Task: estimate the r2SCAN+rVV10 result for F2 adsorbed on bare W(110) (coverage 0.88 per nm², reacted: split into 2 × F (on W), 1 F-F bond opened).
Answer: non-local dispersion part of the adsorption energy -0.17 eV